[SG4] Ir7In (space group Fm-3m): polycrystalline longitudinal sound velocity = 5.340 km/s, vt (polycrystal) = 3.010 km/s, θD from elastic constants = 408.3 K
[PBEsol] Ti2Au2AlTl (space group No. 115) (remark: without LO-TO splitting): highest phonon wavenumber at q = 0 (without LO–TO splitting) = 291 cm⁻¹
[N12] Mo2CoPt2CuAl2 (space group No. 115), at the lattice parameters of Ti2CoPt2CuAl2: net magnetization = 0.15 μB/atom
[PET-MAD-S 1.6 (machine-learned potential)] Ti2ZnN (space group No. 166) (remark: without LO-TO splitting): highest phonon wavenumber at q = 0 (without LO–TO splitting) = 625 cm⁻¹
[HSE06@PBE] Ca2NCl (space group No. 166), under +1.5% shear between [1-100] and [11-20]: theoretical Eg^dir = 3.652 eV
[HSE03] MnSe (space group No. 166): largest local spin magnetic moment μ_spin = 4.398 μ_B
[r2SCAN] Cd2Sn2SiO8 (space group C2/m), at 5 GPa: effective mass of electrons = 0.25 mₑ
[HSE12] GeSnC (space group I41md): average volume per atom = 18.1 Å³/atom
[AM05] Na2InH5 (space group No. 123): average volume per atom = 15.0 Å³/atom
[PET-OMat-S (machine-learned potential)] LaCrB4 (space group No. 65) (remark: without LO-TO splitting): highest phonon wavenumber at q = 0 (without LO–TO splitting) = 894 cm⁻¹
[rVV10] C2H8FN4O4P (space group No. 9), -2.4% uniaxial deformation along [001], cell otherwise fixed (remark: doubtful): effective mass of electrons = 3.37 mₑ
[HSE06] LiPtPd2 (space group No. 123), at the lattice parameters of MgPtPd2: D(E) averaged from about 0.2 eV below to about 0.2 eV above EF = 0.659 states/eV per atom, mean Fermi speed = 4.238 10⁵ m/s, GH = 37.24 GPa, aggregate Young's modulus Y (VRH) = 99.39 GPa, stiffness matrix element C11 = 132.6 GPa, stiffness matrix element C12 = 65.79 GPa